Simulation summary

Calculations on NbAlB4 (space group P6/mmm) with PBEsol yield a cell volume per atom of 8.8 Å³ per atom. With r2SCANh, we obtain for LiAlTiO4 (space group Pnma) a calculated smallest direct band-gap energy Eg,dir of 4.23 eV, a mass density of 3.79 g/cm³ and a decomposition energy ΔEd (compound minus competing phases) of 17 meV per atom. With r2SCAN with the coupling to phonons, we obtain for Li5Si3 (space group R-3m) (spin-orbit: if heavy) a γ (r2SCAN, with SOC correction if any) of 4.40 mJ/(mol K²). Calculations on Cs3KHf2O6 (space group P63/mcm) with HSE06 yield an a-axis lattice thermal conductivity at 300 K (BTE, HSE06) of 3.29 W m-1 K-1, a lattice contribution to the thermal conductivity along b at 300 K (Boltzmann transport, HSE06 hybrid functional) of 3.29 W m-1 K-1, a κL along c at 300 K (HSE06, phonon BTE) of 1.61 W m-1 K-1, a HSE06 BTE mean free path Λ50 at 50% thermal conductivity accumulation at 300 K of 12.9 nm, an orientation-averaged phonon thermal conductivity at 300 K excluding phonon-isotope scattering (BTE with the HSE06 hybrid functional) of 2.73 W m-1 K-1 and a relative contribution of four-phonon processes to the scattering of heat-carrying modes at 300 K, from the Boltzmann transport equation with HSE06 of 10.0 %. Calculations on SrPb3Se4 (space group Pm-3m) with r2SCAN+rVV10 yield a shear elastic modulus of 29 GPa and a Young modulus of 73 GPa. Calculations on LiMg3SnB4H (space group P3m1) with r²SCAN yield a magnetization M of 0.00 μB per atom. Calculations on Nb9Ge2Sb (11-20) (space group P-3c1) with r²SCAN yield a surface energy γ of 2.06 J m-2. With r2SCAN+rVV10, we obtain for PoSe3 (102) (space group P21/m) (remark: perhaps lowered by a distortion) a surface energy γ of 0.26 J m-2.